Calculations on the (010) surface of monoclinic Cd₃ZnS₃Se [No. 8] (6.1 Å thin film) with HISS yield a CBM depth below vacuum of 3.5 eV.
With PBEsol, we obtain for In replacing Ge in tetragonal BaMgAgGe₂ [No. 119] (1 of 18 replaced) a substitutional energy of 0.4 eV.
With HSE06, we obtain for the (110) surface of tetragonal Nb₅Mn₄Ru [No. 123] (8.6 Å thin film) (remark: doubtful: the cells may be in different spin or electronic states, so their differences needn't come from the stated change) an electronic DOS in a window of about ±0.2 eV centered on the Fermi energy of 0.408 states/eV per atom.
With LDA, we obtain for Ge replacing Se in 2H-NbSe₂ [No. 194] (1 of 16 replaced) (remark: doubtful: the cells may differ in a second way, such as a distortion that only some of them made, so their differences needn't come from the stated change) an electronic DOS in a window of about ±0.4 eV centered on the Fermi energy of 0.628 states/eV per atom.
Calculations on a neutral Ga-site vacancy (site 1 of 5) in monoclinic ordered Ga₀.₈₇₅Al₀.₁₂₅P [No. 6] (cell size N_atoms = 32) with PBEsol (remark: doubtful) yield a total magnetic moment per cell of 0.266 μ_B and a largest on-site spin moment of 0.065 μ_B.
With r2SCAN, we obtain for rhombohedral V₃AgS₆ [No. 148] a formation enthalpy of -0.9 eV atom⁻¹.
With r2SCAN, we obtain for the (110) surface of cubic NaBaHgBi [No. 216] (11.3 Å thin film) a valence band maximum below the vacuum level of 3.3 eV.
Calculations on tetragonal BaGeP₂ [No. 122] with PET-OMAD-S (machine-learned potential) yield a lowest zone-center optical phonon frequency (negative if imaginary) of 66.14 1/cm.